Simulation summary

| Formula | Space group | Method | Remark | Enthalpy of formation [eV per atom] | measured |
|---|---|---|---|---|---|
| orthorhombic Zr4C2NO | Cmmm, No. 65 | BEEF-vdW | - | -1.6 | - |
| triclinic CdHg5O6 | P-1, No. 2 | rev-vdW-DF2 | - | -0.5 | - |
| monoclinic Cs3RbCd2Pb2 | Pm, No. 6 | GGA-PBEsol | - | -0.2 | - |
| orthorhombic Sr4AlGa5 | Amm2, No. 38 | PET-OMAD-S (machine-learned potential) | - | -0.4 | - |
| triclinic PtTeCl2 | P-1, No. 2 | r²SCAN | doubtful: it includes the strain energy of another functional's geometry | -0.6 | - |
| monoclinic AgBi2F8 | C2/m, No. 12 | r²SCAN | - | -2.2 | - |
| cotunnite-type MnF2 | Pnma | N12 | not the ground state; doubtful: it includes the strain energy of another functional's geometry | -2.2 | MnF2 (P42/mnm): formation enthalpy = -795.5 kJ/mol, or -2.748 eV/atom (298 K) |
| tetragonal Sc4FeRh3 | I4/mmm, No. 139 | r²SCAN | - | -0.8 | - |
| Sr2Au4InSi3 | P-4m2 | r²SCAN | - | -0.5 | - |
| Rb2PbSn2Se4 | C2/m | DFT-LDA | doubtful: it includes the strain energy of another functional's geometry | -0.8 | - |
| hexagonal Ti4InGeN2 | P-6m2, No. 187 | DFT-LDA | doubtful: it includes the strain energy of another functional's geometry | -1.4 | - |
| orthorhombic RbAu2PSe4 | I222, No. 23 | r²SCAN+SOC | doubtful: it includes the strain energy of another functional's geometry | -0.4 | - |
| cubic TaVRuAl | F-43m, No. 216 | PET-OMat-S (machine-learned potential) | - | -0.4 | - |
| orthorhombic Sc2SbS | Pnma, No. 62 | GGA-PBEsol | - | -1.5 | - |
| monoclinic In2Al2BAs4P | Cm, No. 8 | PET-OMat-S+D3(BJ) (machine-learned potential) | - | -0.1 | - |
| trigonal NbMoN | P3m1, No. 156 | WC | doubtful: it includes the strain energy of another functional's geometry | -0.7 | - |
| monoclinic Mg3InLa2PtLi | Cm, No. 8 | HSE | doubtful: it includes the strain energy of another functional's geometry | -0.5 | - |
| Pt4GaSn | P4/mmm | GGA-PBEsol | - | -0.4 | - |
| monoclinic NaSnF2Cl | P2_1/m, No. 11 | PET-MAD-S 1.6 (machine-learned potential) | - | -2.3 | - |
| monoclinic HfZrSeSTe2 | C2/m, No. 12 | r²SCAN+D3(BJ) | - | -1.3 | - |
| marcasite-type OsTe2 | - | GGA-PBEsol | - | -0.1 | - |
| tetragonal ScHfP2 | I4_1/amd, No. 141 | PET-OMat-S (machine-learned potential) | - | -1.4 | - |
| monoclinic Cu3Ag3Sn2Sb2 | Pm, No. 6 | vdW-DF2 | - | 0.1 | - |
| tetragonal Ir4MgZnAl2 | I4/mmm, No. 139 | RPA@r²SCAN | doubtful: it includes the strain energy of another functional's geometry | -0.7 | - |
| In2AlTeSe2 | Cm | MACE-MPA-0+D3(BJ) (machine-learned potential) | - | -0.4 | - |
| tetragonal Ga7N2P5 | I-4m2, No. 119 | r²SCAN+rVV10 | - | -0.4 | - |
| orthorhombic BaSrCa2Zn2N4 | Amm2, No. 38 | GGA-PBEsol | - | -0.6 | - |
| trigonal Ir5Co9 | P3m1, No. 156 | AM05 | doubtful: it includes the strain energy of another functional's geometry | 0.1 | - |
| TiCoP | Pnma | r²SCAN+rVV10 | - | -1.2 | - |
| tetragonal CaZrIr2Al | I-4m2, No. 119 | DFT-LDA | doubtful: it includes the strain energy of another functional's geometry | -0.7 | - |
| tetragonal CsK2OsO4 | I-4m2, No. 119 | MACE-MPA-0 (machine-learned potential) | - | -1.5 | - |
| orthorhombic Mg2PtPd3 | Cmmm, No. 65 | r²SCAN+SOC | doubtful: it includes the strain energy of another functional's geometry | -0.6 | - |